DFT results

Compound, System, Method, Remark, Reaction energy (each species adsorbed separately) [eV]
HCOOH* → COOH* + H* on Cp-precovered Rh(111) (1.3 Cp/nm²), A = 1.57 nm², rev-vdW-DF2, not checked against measurements, -0.72
the reaction Hf(HN(CH3)2)(N(CH3)2)2Cp(NH)* → Hf(N(CH3)2)2Cp(NH)* + HN(CH3)2* on Hf/N-terminated HfN(100), -, r2SCAN+rVV10//rev-vdW-DF2, this method puts whole depositions too far uphill, -0.81